Q: What does GGA-PBEsol give for a MnFe₂Ni₃(100) slab (C2/m, #12) (thickness t = 3.7 Å)?
A: The density of electronic states g(E) within roughly 0.2 eV on either side of the Fermi level is 1.362 states/eV per atom, the spin polarisation of the electronic states near the Fermi level is -50.39 % and the maximum local spin moment is 2.859 Bohr magnetons.

Task: estimate the rVV10 result for a 2D slab of Zr₂NbSe₆ (C2/m, #12) (layer count 1).
Answer: density of electronic states g(E) within roughly 0.2 eV on either side of the Fermi level 0.403 states/eV per atom